DFT results

β-Ga2O3 (C2/m), N on O's site next to interstitial Ga, charge +1, spin 1/2, on the O site with 3 Ga at a mean 1.87 Å, about Cs symmetry, nucleus: Ga with 4 O at 1.85 to 2.14 Å and 1 Ga at 2.52 Å, part of the defect, 2.52 Å from the atom with the most spin by PBEsol on HSE06 geometries (remark: this charge is never the stable one) => nuclear quadrupole coupling constant (NQCC) of gallium-69 -30.7 MHz, net spin within the atom's Voronoi cell 0.157 electrons
wurtzite GaN, (Mn_Ga–Si_Ga) defect complex, charge +1, spin 2, about Cs symmetry, nucleus: Ga with 4 N at 1.93 to 2.01 Å, 3.13 Å from the atom with the most spin, mean of 2 alike by PBEsol on HSE06 geometries => nuclear quadrupole coupling constant (NQCC) of gallium-69 13.4 MHz, net spin within the atom's Voronoi cell 0.006 electrons